Calculated properties

Calculations on a neutral Cu-on-Sn antisite in MgCu9Sn2 [C2/m] (36-atom cell, from the pure elements) with PBEsol yield a formation energy of 0.6 eV.

Calculations on neutral v_H (site 2 of 2) in K3H2GeNO3 [P-1] (40-site supercell, all Δμ = 0 relative to the elemental phases) with r²SCAN yield a formation energy of 2.4 eV.

Calculations on neutral v_In (6-fold site) in Cu2In3 [P-3m1] (30-site supercell, μ_In at the In-rich limit) with r2SCAN+SOC (remark: doubtful: it includes the strain energy of another functional's geometry) yield a formation energy of 0.5 eV.

Calculations on a neutral Nb vacancy (site 2 of 7) in Ta3Nb13 [Amm2] (32-atom cell, Ta-rich) with HSE06 (remark: doubtful: it includes the strain energy of another functional's geometry) yield a formation energy of 2.8 eV.

Calculations on neutral v_S in HfAg3S4 [P-43m] (32-site supercell, all Δμ = 0 relative to the elemental phases) with r2SCAN+SOC (remark: doubtful: it includes the strain energy of another functional's geometry) yield a formation energy of 1.5 eV.

Calculations on neutral v_Zr in ScAgZrS4 [Imma] (28-site supercell, all Δμ = 0 relative to the elemental phases) with PBEsol yield a formation energy of 8.5 eV.

With PBEsol, we obtain for neutral v_Ba (site 1 of 4) in Ba8SrPt4 [P-1] (26-site supercell, all Δμ = 0 relative to the elemental phases) a formation energy of 2.6 eV.

Calculations on neutral v_Ag in Mg3Pd2Ag3 [P-62m] (24-site supercell, all Δμ = 0 relative to the elemental phases) with LDA (remark: doubtful: it includes the strain energy of another functional's geometry) yield a formation energy of 1.1 eV.

With BLYP, we obtain for a neutral Ne interstitial in YZn2Al2 [I4/mmm] (25-atom cell, from the pure elements) (remark: doubtful: it includes the strain energy of another functional's geometry) a formation energy of 4.3 eV.

With HSE06, we obtain for neutral v_O (5-fold site) in Dion–Jacobson phase CsSr2Nb3O10 (32-site supercell, all Δμ = 0 relative to the elemental phases) (remark: doubtful: it includes the strain energy of another functional's geometry) a formation energy of 5.8 eV.

Calculations on neutral Sr_Ba in Ba4SrAu2O8 [I4/mmm] (30-site supercell, all Δμ = 0 relative to the elemental phases) with HSE06 (remark: doubtful: it includes the strain energy of another functional's geometry) yield a formation energy of -0.2 eV.

With r²SCAN, we obtain for neutral v_O in Ba2CuO2F2 [I4/mmm] (35-site supercell, all Δμ = 0 relative to the elemental phases) a formation energy of 2.7 eV.

With r²SCAN, we obtain for a neutral In vacancy in Ba9In4 [P-1] (26-atom cell, In-rich) a formation energy of 1.4 eV.

With r²SCAN, we obtain for a neutral Al vacancy in Zr2InAl [P4/mmm] (32-atom cell, from the pure elements) a formation energy of 3.0 eV.

With optB88-vdW, we obtain for neutral B_i in Ta5NbC6 [P-3m1] (48-site supercell, all Δμ = 0 relative to the elemental phases) (remark: doubtful: it includes the strain energy of another functional's geometry) a formation energy of 3.7 eV.

Calculations on neutral C_Al (3-fold site) in GdAl3C3 [P6_3/mmc] (42-site supercell, all Δμ = 0 relative to the elemental phases) with PBEsol yield a formation energy of 4.0 eV.

With BEEF-vdW, we obtain for a neutral Si-on-Rh antisite in TiRh2Si [I4/mmm] (32-atom cell, from the pure elements) (remark: doubtful: it includes the strain energy of another functional's geometry) a formation energy of 2.2 eV.

Calculations on neutral As_i in AsS [P2_12_12_1] (32-site supercell, μ_As at the As-rich limit) with rVV10 yield a formation energy of 0.9 eV.

Calculations on a neutral Pt vacancy (next to 4 Cu and 8 Pt) in Pt6CuIn [P4/mmm] (32-atom cell, from the pure elements) with optB88-vdW (remark: doubtful: it includes the strain energy of another functional's geometry) yield a formation energy of 1.2 eV.

With HSE06, we obtain for neutral Ru_Ga in Sc3RuCo2Ga3 [P31m] (27-site supercell, all Δμ = 0 relative to the elemental phases) (remark: doubtful: it includes the strain energy of another functional's geometry) a formation energy of 0.1 eV.

Calculations on neutral v_Ta in Ti6TaSiC4 [P-6m2] (48-site supercell, all Δμ = 0 relative to the elemental phases) with r2SCAN+SOC (remark: doubtful: it includes the strain energy of another functional's geometry) yield a formation energy of 2.5 eV.

Calculations on neutral Ti_Hf (site 1 of 3) in Hf5TiN6 [P-6m2] (48-site supercell, all Δμ = 0 relative to the elemental phases) with r²SCAN (remark: doubtful) yield a formation energy of 0.2 eV.

With PET-OMAD-S (machine-learned potential), we obtain for neutral v_Ag in AgGa7 [Fm-3m] (32-site supercell, μ_Ga at the Ga-rich limit) a formation energy of 0.4 eV.

With PET-OMat-S (machine-learned potential), we obtain for neutral Si_Ni in Nb2Ni3Si [R-3m] (24-site supercell, all Δμ = 0 relative to the elemental phases) a formation energy of -1.4 eV.

Calculations on a neutral K-on-Rb antisite (site 2 of 2) in Rb4KI5 [Immm] (30-atom cell, from the pure elements) with WC (remark: doubtful: it includes the strain energy of another functional's geometry) yield a formation energy of 0.1 eV.

With PBEsol, we obtain for neutral v_Pt (next to 2 Pt, 8 Si and 4 W) in TiWPt2Si4 [P4/mmm] (32-site supercell, all Δμ = 0 relative to the elemental phases) a formation energy of 2.0 eV.

Calculations on neutral Ar_i in H6CdI2C2N2O2 [P-1] (30-site supercell, all Δμ = 0 relative to the elemental phases) with TM (remark: doubtful: it includes the strain energy of another functional's geometry) yield a formation energy of 0.8 eV.

Calculations on neutral v_H in LiPdH [P4/mmm] (48-site supercell, all Δμ = 0 relative to the elemental phases) with BEEF-vdW (remark: doubtful: it includes the strain energy of another functional's geometry) yield a formation energy of -0.1 eV.

With HSE06, we obtain for neutral In_Ga (site 1 of 4) in ordered In0.125Ga0.5Al0.375N [P3m1] (48-site supercell, all Δμ = 0 relative to the elemental phases) (remark: doubtful: it includes the strain energy of another functional's geometry) a formation energy of 1.6 eV.

With r²SCAN, we obtain for neutral N_i in ordered In0.6Ga0.4N [R3m] (30-site supercell, all Δμ = 0 relative to the elemental phases) a formation energy of 3.1 eV.

With LDA, we obtain for neutral v_Sb in ordered Ga0.4Al0.6P0.6Sb0.4 [Imm2] (30-site supercell, all Δμ = 0 relative to the elemental phases) (remark: doubtful: it includes the strain energy of another functional's geometry) a formation energy of 3.1 eV.

Calculations on a neutral Zn-on-Cd antisite (site 1 of 3) in Cd6ZnS7 [I-4m2] (28-atom cell, from the pure elements) with optB88-vdW yield a formation energy of -0.4 eV.